{"compound": "O vacancy with added F near the amorphous SiO₂/amorphous InGaZnO₄ interface", "system": "6.3 Å into the amorphous InGaZnO4 from interface 2", "method": "HSE06 hybrid DFT", "remark": "one site in one model; an unsure charge correction; a lower structure may be missing; not checked against measurements", "ΔE of the passivation reaction with F₂ molecules as reference, E_F = midgap of a-InGaZnO₄ (ΔE < 0 exothermic) [eV]": -2.78, "ΔE of the reaction defect + HF → passivated defect + 1/2 H₂ at E_F = midgap of amorphous InGaZnO₄ (ΔE < 0 exothermic) [eV]": 0.13}
{"compound": "amorphous SiCN:H with a hydrogen content of 21 at.% (simulation cell Si₄₆N₃₂C₂₆H₂₈)", "system": "one CO2 molecule, at one cell's lowest site, centred 2.15 Å from the nearest atom of the undisturbed glass, closest contact O to H 2.18 Å, at rest", "method": "r2SCAN+rVV10", "remark": "the glass is a bond-switching model; for the intact gas, which may also react with the glass", "harmonic vibrational frequency of the guest's 7th highest mode with the glass atoms frozen [1/cm]": 100, "harmonic vibrational frequency of the guest's 8th highest mode with the glass atoms frozen [1/cm]": 80, "harmonic vibrational frequency of the guest's 9th highest mode with the glass atoms frozen [1/cm]": 70}
{"compound": "amorphous In-Ga-Zn-O (In:Ga:Zn = 1:2:1)", "system": "O atom (bonded to 2 Ga and 1 Zn at 1.84 to 1.98 Å), defect-free, quenched sample 3", "method": "HSE06 on r2SCAN geometries", "remark": "such values missed their lab check; a learned potential made the glass", "¹⁷O quadrupolar coupling constant C_Q [MHz]": 5.21}
{"compound": "amorphous InGaZnO4 of low density (5.24 g/cm³)", "system": "O atom (bonded to 1 In, 1 Ga and 2 Zn; 3.44 Å from the defect) at interstitial H (charge -1; as H on metal; nearest metals In at 1.8 Å, Zn at 2.7 Å, Zn at 2.7 Å, Ga at 2.9 Å and Ga at 3.3 Å)", "method": "r2SCAN meta-GGA", "remark": "such values missed their lab check; a learned potential made the glass; usually not the lowest form at this charge", "¹⁷O quadrupolar coupling constant C_Q [MHz]": -2.69, "quadrupolar asymmetry parameter η_Q": 0.59}
{"compound": "wurtzite-structure ZnO with 8.33% of its cation sites occupied by Ca", "system": "stress-free, one quasi-random Zn44Ca4O48 cell, single domain", "method": "DFT (PBEsol)", "remark": "not checked against measurements", "piezoelectric stress coefficient e33 [C/m²]": 1.39, "piezoelectric stress coefficient e31 [C/m²]": -0.63, "piezoelectric stress coefficient e15 [C/m²]": -0.46, "e31,f [C/m²]": -1.43}
{"compound": "uncovered TiN(100) compared with amorphous Al₂O₃ having an OH density of 7.2 nm⁻²", "system": "initial uptake of tetrakis(dimethylamido)molybdenum after the inhibitor aniline (100 Pa; a layer with a one-molecule gap in each cell wherever it stays), precursor at 10 Pa", "method": "transition-state theory on r2SCAN+rVV10 (no better than guessing on published processes)", "remark": "this method missed its lab check on sticking probabilities; first steps on ideal surfaces, not a film's selectivity; one patch of a glass that a learned potential made; the slab has a lower form; this approach missed its lab check on selectivity; uptake on TiN(100) is rough", "log₁₀ of the uptake-rate ratio of TiN(100) to Al₂O₃ at 150 °C": -22.1}
{"compound": "non-crystalline AlOF", "system": "ligand transfer F* + AlCl(CH3)2 → CH3* + AlFCl(CH3), which hands CH3 to a top Al atom (originally bonded to 4 F and 2 O), 1.39 nm² cell", "method": "HSE06-D3(BJ)//r2SCAN+rVV10", "remark": "not checked against measurements; one site of one small amorphous model; the starting site has a lower form", "reaction energy ΔE = E(separated products) − E(separated reactants) [eV]": 0.26, "reaction energy from the separated reactants to the adsorbed products, before desorption [eV]": -1.98, "product desorption energy [eV]": 2.23}
{"compound": "Te(SiH₃)⁺ + Cl + 2e⁻ channel in electron ionization of gaseous Te(SiH₃)Cl", "method": "B2GP-PLYP-D3(BJ)//ωB97X-D3(BJ)", "remark": "not checked against measurements", "thermochemical reaction threshold ΔE(0 K) [eV]": 10.91}
{"compound": "adsorbed SiF₃ on Si-terminated TaSi₂(101̄2)", "method": "optB88-vdW//rev-vdW-DF2", "remark": "the same calculation in rev-vdW-DF2 missed its lab check", "formation energy (gas-phase references: HF, SiH₄, H₂) [eV]": -4.62}
{"compound": "beta-trisilicon tetranitride", "space_group": "P6₃/m", "system": "Ti-on-Si substitution neighboring a N monovacancy, charge 0, spin 1/2, on the N site with 3 Si at a mean 1.73 Å, about Cs symmetry, nucleus: Si with 4 N at 1.71 to 1.74 Å, 3.17 Å from the atom with the most spin, mean of 2 alike", "method": "r2SCAN on HSE06 geometries", "remark": "the isotropic part lacks core polarization", "Fermi-contact hyperfine coupling a for silicon-29 [MHz]": -7.63, "²⁹Si anisotropic hyperfine parameter b (with A∥ = a + 2b) [MHz]": -0.38}
{"compound": "zinc-blende indium monoarsenide", "system": "Br-on-As substitution, with the pure elements as reservoirs", "method": "HSE06 hybrid DFT", "remark": "not checked against measurements", "E_form (E_F at midgap) [eV]": -0.44, "defect charge state q (E_F at midgap) [e]": 2, "E_form at the VBM (q = +2) [eV]": -0.87}
{"compound": "(001) face of bare monoclinic HfO₂", "system": "ordered monolayer of the carboxylic acid C3H6O2 (R-COOH → RCOO* + H*, R = ethyl, H* on a surface anion), 2.53 molecules per nm², 2 per cell", "method": "optB88-vdW on rev-vdW-DF2 geometries", "remark": "not checked against measurements; includes a rearrangement of the surface", "grafting energy per molecule from the vapour onto the ungrafted surface (favourable when negative) [eV]": -2.93}